First-principles data

r2SCAN+SOC run on PtNi3Rh4Ge4 (space group P-43m) finished: calculated E_gap = 0.0 eV
DFT-HSE06 run on SrAgAl (space group P-62m) finished: calculated E_gap = 0.0 eV